Computed values

YSc4N5 (space group I4/m), (100) surface, 10.8 Å film
functional: HSE06
conduction band minimum below the vacuum level: 2.68 eV

trigonal LiAcSbH (space group P3m1), neutral Ac vacancy, 32-atom host supercell
functional: r2SCAN
remark: doubtful
total spin magnetic moment of the cell: 0.101 μB
largest on-site spin moment: 0.035 μB

orthorhombic gallium monoxide (space group Immm)
functional: r²SCAN0
calculated Eg: 4.17 eV

rhombohedral BaCu4P2 (space group R-3m)
functional: r²SCAN+SOC
average volume per atom: 16.6 A^3/atom

LiAg4Cu (space group Amm2)
functional: r²SCAN+SOC
remark: doubtful: it includes the strain energy of another functional's geometry
enthalpy of mixing ΔH_mix from the Amm2 end members Ag5Cu and Li5Cu: -57.45 meV atom⁻¹

tetragonal Ti2Pt2Pd (space group P4/mbm), (1 0 0) surface plane, slab thickness = 7.3 Å
functional: HISS+SOC
N(E) within ~0.2 eV of EF: 0.487 states/eV per atom

CoRu3Cu3 (space group Imm2)
functional: PET-OMat-S (machine-learned potential)
bulk modulus K: 187 GPa

La2NiAu2 (space group C2/m), (010) surface, 6.0 Å film
functional: PBEsol
surface energy γ: 1.19 J/m2